{"formula": "MoReO6", "sg": "P4mm", "xc": "DFT (PBE)", "enthalpy of formation [eV/atom]": -1.79}
{"formula": "InB7N6P2", "sg": "Cm", "case": "at 1.5 GPa", "xc": "PBE+D3(BJ)", "density of electronic states g(E) within roughly 0.4 eV on either side of the Fermi level [states/eV per atom]": 0.102}
{"formula": "InBAsSb", "sg": "Pmm2", "case": "(001) plane strained biaxially by +0.5%", "xc": "DFT (PBEsol)", "maximum first-shell bond length around boron [Å]": 2.072, "out-of-plane strain normal to (001) [%]": -0.605}
{"formula": "ZrO2", "sg": "P42/nmc", "xc": "rigid-ion Morse (force field)", "remark": "doubtful", "polycrystalline P-wave velocity [km s⁻¹]": 9.152, "aggregate shear-wave velocity V_S [km s⁻¹]": 5.111, "θ_D from elastic constants [K]": 761.5, "observed": "ZrO2 (phase not stated): longitudinal speed of sound = 7020 m/s (ceramic, sample density 5.70 g/cm3), transverse speed of sound = 3660 m/s (ceramic, sample density 5.70 g/cm3)"}
{"formula": "SnCdO3", "sg": "R32", "case": "(0001) plane strained biaxially by +3%", "xc": "r2SCAN meta-GGA", "calculated band gap [eV]": 0.98, "observed": "unstrained SnCdO3 (perovskite): band gap = 3.0 eV"}
{"formula": "Mo2WNbSe8", "sg": "P-6m2", "case": "under uniaxial strain of +0.75% in the [1-100] direction", "xc": "r2SCAN+rVV10", "lattice parameter a [Å]": 3.365, "c-axis lattice parameter [Å]": 26.05, "density [g/cm3]": 7.189, "average distance from each atom to its closest neighbor [Å]": 2.549, "d_min(Mo–first shell) [Å]": 2.538, "maximum first-shell bond length around molybdenum [Å]": 2.546}
{"formula": "Ge5Si", "sg": "P3m1", "xc": "DFT (PBEsol)", "lattice parameter a [Å]": 3.989, "c-axis lattice parameter [Å]": 9.770, "density [g/cm3]": 4.825, "average distance from each atom to its closest neighbor [Å]": 2.431}
{"formula": "TaTeSe", "case": "2D sheet", "xc": "DFT-LDA", "average distance from each atom to its closest neighbor [Å]": 2.627, "distance between the outermost atomic planes [Å]": 3.456, "lattice parameter a [Å]": 3.501, "average Ta-site bond length (6 nearest neighbors) [Å]": 2.662}
{"formula": "W3Ni", "sg": "Pm-3m", "xc": "PET-OMat-S (machine-learned potential)", "G_H [GPa]": 62.99, "E_VRH [GPa]": 175.9, "elastic stiffness constant C11 [GPa]": 300.9, "elastic stiffness constant C12 [GPa]": 273.0, "elastic stiffness constant C44 [GPa]": 149.6, "Poisson's ratio ν_H in the Hill approximation": 0.396}
{"formula": "NiTi3Si8", "sg": "Cmmm", "xc": "DFT (PBEsol)", "enthalpy of formation [eV/atom]": -0.34}
{"formula": "Pb3STe2", "sg": "I4/mmm", "case": "(001) plane strained biaxially by +1.6%", "xc": "r2SCAN meta-GGA", "volume [Å³/atom]": 33.2}
{"formula": "rutile TiO2", "sg": "P42/mnm", "case": "at 12 GPa", "xc": "GW (G0W0@PBE)", "calculated E_g (direct) [eV]": 3.271, "observed": "TiO2 (rutile, P42/mnm) at ambient pressure: smallest direct gap = 3.2 eV"}
{"formula": "AlB5N3P3", "sg": "Amm2", "xc": "r2SCAN+rVV10", "remark": "doubtful", "density of electronic states g(E) within roughly 0.4 eV on either side of the Fermi level [states/eV per atom]": 0.134}
{"formula": "AlAg2Pt2As", "sg": "P4mm", "case": "(100) plane strained biaxially by -0.5%", "xc": "DFT (PBEsol)", "calculated band gap [eV]": 0.00}
{"formula": "MoReS4", "sg": "P-6m2", "xc": "PBE+D3(BJ)", "volume [Å³/atom]": 17.0}
{"formula": "tetragonal HfO2", "case": "(001) plane strained biaxially by +2%", "xc": "HSE06@PBE", "calculated E_g (direct) [eV]": 6.288, "observed": "unstrained HfO2 (phase not stated): smallest direct gap = 5.9 eV"}